DFT results

When C40 NbSi2 (P6222, no. 180) is calculated with DFT-r2SCAN, the D_calc is 5.67 g/cm3, the cohesive energy is 5.79 eV/atom and the D(EF) is 0.34 per eV per atom. Experiment gives it a density of 5.45 g/cm³ (pycnometric, pycnometry).

When La2Pt3Bi (P21/m) (no spin) is calculated with DFT-PBE, the D_calc is 12.06 g/cm3, the cohesive energy is 5.55 eV/atom and the D(EF) is 0.58 per eV per atom.

We ran DFT-PBEsol on Be2CuPt (Fm-3m, no. 225) and found that its D_calc is 10.99 g/cm3 and its D(EF) is 0.30 per eV per atom.

When NdTcB2O8 (P-1) is calculated with r2SCAN+rVV10, the D_calc is 4.02 g/cm3 and the energy relative to competing phases is 13 meV atom⁻¹.